Computed values

Crystal; Space group; System; Method; Remark; Result
hafnon (HfSiO4); -; Y–Y defect pair (Y_Hf–Y_Hf), charge 0, spin 1, about C2h symmetry, nucleus: Si with 4 O at 1.59 to 1.68 Å, 1.68 Å from the atom with the most spin, mean of 2 alike; r2SCAN on HSE06 geometries; -; Voronoi spin population of the atom -0.014 electrons
baddeleyite-type HfO2; -; F–Ca defect pair (F_O–Ca_Hf), charge 0, spin 1/2, on the O site with 3 Hf at a mean 2.08 Å, about C1 symmetry, nucleus: Hf with 7 O at 2.04 to 2.26 Å, 4.01 Å from the atom with the most spin; HSE; this charge is never the stable one; "Voronoi spin population of the atom 0.006 electrons; p contribution to the site's PAW-sphere spin magnetisation 0.002 electrons; integrated d spin density inside the atomic PAW sphere 0.003 electrons"
N2 O1 Si2; Cmc2_1, No. 36; B–Al defect pair (B_Si–Al_Si), charge +1, spin 3/2, about C1 symmetry, nucleus: Si with 1 O at 1.60 Å and 3 N at 1.70 to 1.77 Å, 3.45 Å from the atom with the most spin; DD-PBE0 on HSE06 geometries; -; Voronoi spin population of the atom -0.004 electrons
4H-SiC; -; Sc–F defect pair (Sc_Si–F_C), 4H polytype, charge +1, spin 1/2, on the hexagonal site of C and the quasi-cubic site of Si, about Cs symmetry, nucleus: Si with 4 C at 1.87 to 1.90 Å, 2.89 Å from the atom with the most spin; r2SCAN on HSE06 geometries; -; Voronoi spin population of the atom 0.028 electrons
diamond-cubic Ge; Fd-3m; N on Ge's site next to a vacancy of Ge, at the measured lattice, charge -2, spin 1/2, about Cs symmetry, nucleus: Ge with 4 Ge at 2.46 to 2.53 Å, 2.53 Å from the atom with the most spin, mean of 2 alike; DD-PBE0 on HSE06 geometries; "probably depends on the cell's size; sensitive to the k-mesh"; Voronoi spin population of the atom 0.064 electrons
ordered Hf0.5Zr0.5O2; Pc, No. 7; F–C defect pair (F_O–C_O), polar orthorhombic phase, Hf and Zr in alternate (001) planes, charge 0, spin 1/2, on the O site with 1 Hf and 2 Zr at a mean 2.11 Å and the O site with 2 Hf and 2 Zr at a mean 2.19 Å, about C1 symmetry, nucleus: F with 2 Zr at 2.20 to 2.28 Å, 1 Hf at 2.26 Å and 1 O at 2.44 Å, part of the defect, 2.82 Å from the atom with the most spin; PBEsol on HSE06 geometries; this charge is never the stable one; Voronoi spin population of the atom 0.001 electrons
quartz (SiO2); P3_221, No. 154; P–Hf defect pair (P_Si–Hf_Si), charge 0, spin 1/2, about C1 symmetry, nucleus: Si with 4 O at 1.60 to 1.63 Å, 3.14 Å from the atom with the most spin; PBEsol on HSE06 geometries; this charge is never the stable one; Voronoi spin population of the atom 0.011 electrons
zinc-blende GaP; -; vacancy–Si defect pair (V_Ga–Si_Ga), charge 0, spin 1, about Cs symmetry, nucleus: P with 3 Ga at 2.35 Å, with the most spin, mean of 2 alike; r2SCAN on HSE06 geometries; -; Voronoi spin population of the atom 0.562 electrons